First-principles data

hexagonal VCuS2 (P63/mmc, #194)
functional: r²SCAN
C11: 117 GPa
C12: 7.2 GPa
C13: 46.1 GPa
C33: 395 GPa
C44: 15.0 GPa

tetragonal Ir4Sc4Y5 (I4/m, #87)
functional: r²SCAN
C11: 102 GPa
C12: 78.1 GPa
C13: 79.7 GPa
C33: 115 GPa
C44: 24.2 GPa
C66: 16.1 GPa

hexagonal InIrY (P-62m, #189)
functional: r²SCAN
C11: 171 GPa
C12: 99.1 GPa
C13: 98.3 GPa
C33: 145 GPa
C44: 49.2 GPa

tetragonal CuPdYSi2 (I-4m2, #119)
functional: r²SCAN
C11: 215 GPa
C12: 68.5 GPa
C13: 106 GPa
C33: 224 GPa
C44: 80.0 GPa
C66: 60.2 GPa

monoclinic AlZn (Cm, #8)
functional: r²SCAN
C46: -8.2 GPa

monoclinic potassium tetrafluorocobaltate(II) (C2/m, #12)
functional: r2SCAN+U
C44: 17.1 GPa
C55: 17.3 GPa
C66: 37.2 GPa
C15: 0.1 GPa
C25: -0.1 GPa
C35: -0.2 GPa

Sr3Pt4As4 (Pmmm)
functional: r²SCAN
C44: 46.0 GPa
C55: 40.5 GPa
C66: 15.9 GPa

monoclinic manganese tetraphosphide (Cc, #9)
functional: r²SCAN
C46: 8.5 GPa